Computed values

[PBE0-D3(BJ)//ωB97X-D3(BJ)] gaseous Al(SiH3)Cl2, name: dichloro(silyl)aluminium (remark: not checked against measurements): vertical ionization potential = 10.23 eV, adiabatic ionization energy (AIE) = 9.36 eV, vertical EA = 0.42 eV, adiabatic electron affinity Eea = 1.31 eV, VDE (anion) = 2.25 eV
[r2SCAN molecular dynamics] bare monoclinic HfO2(-111), one impact of a neutral 35 eV Ar atom, incident along the normal, aimed at a point 0.1 Å from the highest Hf atom, on a line that passes 1.69 Å from O at the top and 0.10 Å from Hf 0.9 Å below the top, slab at 0 K, depths below the host's highest atom, negative above it (remark: one trajectory, not a mean): substrate kinetic energy Ek at 1 fs = 0.00 eV, substrate kinetic energy Ek at 6 fs = 0.00 eV, substrate kinetic energy Ek at 11 fs = 0.00 eV, substrate kinetic energy Ek at 16 fs = 0.02 eV, substrate kinetic energy Ek at 21.2 fs = 0.34 eV, substrate kinetic energy Ek at 26.2 fs = 4.21 eV
[optB88-vdW//r2SCAN+rVV10] (111)-oriented TiN terminated by a full monolayer of NH instead of the next plane of nitrogen, Mo(CO)6 adsorbed, 0.93 nm² cell (remark: not checked against measurements): energy of molecular adsorption, with negative values meaning bound = -0.54 eV
[HSE06 on r2SCAN+rVV10 geometries] m-HfO2 (space group P21/c) with substitutional Al at 12.5% and Ti at 6.25% of cation sites plus charge-compensating vacancies at 3.12% of O sites, stress-free, one quasi-random Hf26Al4Ti2O62 cell (remark: not checked against measurements; the polar phase is strongly distorted): HOMO energy relative to the polar Pca2_1 phase, anion-aligned = -0.05 eV, conduction band edge relative to that of the polar Pca21 phase, with levels aligned at the anions = 0.06 eV
[transition-state theory on optB88-vdW//r2SCAN+rVV10] amorphous Al2O3 with 7.2 OH per nm², reaction [C2H5O]* + Mo(cht)(CO)3 → [C2H5O]Mo(cht)(CO)2* + CO (Mo(cht)(CO)3 = tricarbonyl(cycloheptatriene)molybdenum) at a full inhibitor layer of ethanol (bound by EtOH + OH* → C2H5O* + H2O; 5.4 per nm²), 1.11 nm² cell, gas at 10 Pa (remark: not checked against measurements; a spectator ligand has slipped on or left its metal; an unconfirmed saddle; one patch of a glass that a learned potential made; the separated products may be too high; the slab has a lower form; with estimated vibrations): log10 of the site-normalized net reaction rate in s⁻¹ at 150 °C, with competing channels neglected = -22.3, log10 of the site-normalized net reaction rate in s⁻¹ at 250 °C, with competing channels neglected = -18.5, log10 of the site-normalized net reaction rate in s⁻¹ at 350 °C, with competing channels neglected = -15.9
[ωB97M-V/SMD//B3LYP-D4 with no outer waters] [Mo(OH)5(H2O)]− in water, distorted octahedral, triplet: Mo charge in Knizia's intrinsic atomic orbital scheme = 1.68 e, average net charge per OH⁻ ligand from IAO population analysis = -0.56 e, aqua ligand charge (IAO) = 0.12 e, IAO charge on the most positive H = 0.427 e, Nα − Nβ on Mo = 1.85
[PBE0-D3(BJ) on r2SCAN+rVV10 geometries] amorphous SiO2 network averaging 1/6 OH group per Si atom (model stoichiometry Si36O75H6), one CH4 molecule, at one cell's lowest site, centred 3.14 Å from the nearest atom of the undisturbed glass, closest contact H to O 2.69 Å (remark: not checked against measurements; the glass is a bond-switching model): incorporation energy E_inc (free-gas reference, negative means bound) = -0.32 eV
[r2SCAN with half a core hole] amorphous InGaZnO4 with a low mass density of 5.53 g cm⁻³, O atom (neighbours Zn at 1.84 Å (which has 4 O), Zn at 1.87 Å (4 O), In at 2.11 Å (5 O)), defect-free, quenched sample 3, 1 eV broadening, energy scale calibrated to ZnO's measured peak (remark: not checked against measurements; a learned potential made the glass): O K-edge absorption cross section at the 1st of 5 peaks = 0.82 Mb, O K-edge XAS intensity at the top of peak 2 of 5 (as a cross section) = 1.10 Mb, photoabsorption cross-section σ at the 3rd of 5 O K-edge peaks = 0.88 Mb, O K-edge XAS intensity at the top of peak 4 of 5 (as a cross section) = 0.51 Mb, O K-edge XAS intensity at the top of peak 5 of 5 (as a cross section) = 0.52 Mb
[HSE06] ordered Hf0.5Zr0.5O2 (space group Pc, No. 7), manganese interstitial (Mn_i), an ordered alloy, in the lowest form on its migration path (remark: a rival form or path lies close; not checked against measurements): ΔV_rel (q = +3, EF = EV) = 18.2 Å^3, relaxation volume for q = +3, EF at the CBM = 23.5 Å^3
[r2SCAN on HSE06 geometries] diamond cubic silicon (space group Fd-3m, No. 227), substitutional gold (Au_Si), charge +1, spin 1, about Cs symmetry, nucleus: Au with 4 Si at 2.44 to 2.47 Å, part of the defect and with the most spin (remark: transition-metal guests' couplings missed their lab check; the ground state is unsure; the orbital term is left out, and may be large): A_iso(¹⁹⁷Au) = -44.4 MHz, ¹⁹⁷Au anisotropic hyperfine coupling b (A∥ = a + 2b) = -8.03 MHz
[rev-vdW-DF2] the reaction N2H4* → NH2NH* + H* on Mo(110) precovered with 1.7 PhEt per nm², 1.75 nm² cell, PhEt: ethylbenzene (remark: this method missed its lab check on clean surfaces' barriers; the search may have missed a lower arrangement of the layer; the clean surface's cell may differ in width): transition-state energy relative to that on the clean surface, both referenced to the gas phase = 0.30 eV
[DD-PBE0 on HSE06 geometries] zinc blende boron nitride, nitrogen–boron divacancy (Vac_N–Vac_B), charge +1, spin 1/2, about Cs symmetry, nucleus: B with 4 N at 1.47 to 1.60 Å, 3.06 Å from the atom with the most spin, mean of 2 alike: a_iso(¹¹B) = -3.82 MHz, b(¹¹B) (A∥ = a + 2b) = 0.75 MHz, ¹¹B quadrupolar coupling constant CQ = -1.36 MHz, net unpaired spin inside the atomic Voronoi polyhedron = -0.002 electrons
[LAK on r2SCAN geometries] amorphous Ga-Zn-O with Ga:Zn = 1:2, Zn atom (neighbours O at 1.91, 1.95 and 2.00 Å; nearest metal Zn at 2.77 Å; 1.84 Å from the defect) at an O vacancy (charge +1; the missing O was bonded to 4 Zn; nearest metals Zn at 1.8 Å, Zn at 2.0 Å, Zn at 2.1 Å, Ga at 2.9 Å and Zn at 3.0 Å) (remark: not checked against measurements; a learned potential made the glass; the isotropic part lacks core polarization; this form is never the stable one in HSE06): ⁶⁷Zn Fermi contact coupling constant = 130 MHz, ⁶⁷Zn hyperfine coupling Axx (smallest-magnitude principal value) = 119 MHz, ⁶⁷Zn hyperfine tensor eigenvalue of second-largest magnitude = 123 MHz, principal value of A(⁶⁷Zn) with the largest magnitude = 147 MHz
[r2SCAN+rVV10//rev-vdW-DF2] Mo(H2O)N* → MoN* + H2O* on the Mo/N-terminated β-Mo2N(001) surface (remark: this method puts whole depositions too far uphill): reaction energy relative to isolated adsorbed species, without coadsorbate interactions = 0.39 eV
[scalar-relativistic r2SCAN] an isolated pair of neutral He and Ne atoms, lowest electronic state found, the interaction energy over the bare nuclei's repulsion (remark: this method missed its lab check on noble gases' repulsion below 80 eV): ratio of the interatomic potential to the unscreened nuclear Coulomb repulsion at 2 Å = 0.000916, ratio of the interatomic potential to the unscreened nuclear Coulomb repulsion at 2.2 Å = 0.000393, ratio of the interatomic potential to the unscreened nuclear Coulomb repulsion at 2.4 Å = 0.000162
[LAK on r2SCAN geometries] GaN (P63mc) with Si on 1.39% of the Ga sites (6.1×10²⁰ cm⁻³), periodic array of neutral dopants, at the undoped r2SCAN lattice, no spin-orbit coupling (remark: the same calculation in HSE06 missed its lab check): computed Δ(EC − EV) of the pristine host with the same density n of jellium-compensated electrons = -0.010 eV, upward shift of the absorption onset energy (pristine host, same electron density, uniform neutralising background) = 1.041 eV, m*_opt (undoped host + jellium, same electron concentration) = 0.373 m₀, bare plasma energy of the jellium-doped host at the same electron density = 1.50 eV